Calculated properties

We ran PET-OMAD-S (machine-learned potential) on InBP₂ (R3m) and found that its V/N is 18 Å^3/atom.
We ran PET-OMat-S (machine-learned potential) on NiAgRu₂ (I4/mmm) and found that its isotropic shear modulus μ (Hill approximation) is 60.04 GPa, its Hill Young's modulus EH is 164.2 GPa, its elastic stiffness coefficient c11 is 278.8 GPa, its elastic stiffness coefficient c12 is 187.4 GPa, its elastic stiffness coefficient c13 is 170.6 GPa and its elastic stiffness coefficient c33 is 248.9 GPa.
We ran PBEsol on B3 BeTe and found that its calculated band-gap energy is 1.8 eV. When BeTe (F-43m) is measured, the band gap is 2.8 eV (zinc blende, 300 K, indirect, optical reflection).
When Si₂CSn (Fmm2) (-1% [001] uniaxial strain) is calculated with LAK, the calculated Eg (direct) is 0.325 eV.